DFT results

| Crystal | Space group | Case | Method | Result |
|---|---|---|---|---|
| tungsten sulfoselenide | P6̄m2, no. 187 | 600 K | r2SCAN+rVV10 | 3rd-order/2nd-order force ratio in percent for thermal displacements with classical statistics 17; 4ph percentage of the scattering rate of heat-carrying modes 9; wave-like tunneling share of κL in percent 0.00 |
| Na2Cd(SO4)2 | C2/c | holes | HSE06 with spin–orbit coupling | Seebeck coefficient S at T = 300 K and doping concentration 1e+18 cm⁻³ 692 μV/K; Seebeck coefficient S at T = 300 K and doping concentration 1e+19 cm⁻³ 493 μV/K; Seebeck coefficient S at T = 300 K and doping concentration 1e+20 cm⁻³ 297 μV/K; Seebeck coefficient S at T = 300 K and doping concentration 1e+21 cm⁻³ 115 μV/K |